Simulation summary

formula; system; functional; remark; core-level Ti 2p3/2 binding-energy shift (relative to the substrate's own line) [eV]
clean TiN(100) surface; "surface Ti atom (bonded to 5 N, and to F of the adsorbate; level with the adsorbate-free surface's top heavy atom; one of 4 alike) beside the adsorbed product of the step WF6 → WF5* + F*, coverage 0.86 × 10¹⁴ cm⁻²"; RPBE ΔSCF on r²SCAN+rVV10 geometries; "its lab check passed, but had no case like this; the program warned about the relaxation's electronic state; the product may have lower forms"; 0.06